Calculated properties

magnesium metastannate [#99] | PBE+D3(BJ) | electron effective mass 0.21 electron masses
GeBi3SbTe7 [#156] | r2SCAN+rVV10 | electron effective mass 0.17 electron masses
Pb2SbTaO6 [#25] | DFT (PBE) | electron effective mass 0.49 electron masses
K2SnGeCl6 [Pm], +1.5% biaxial strain in the (100) plane | r2SCAN meta-GGA | electron effective mass 1.89 electron masses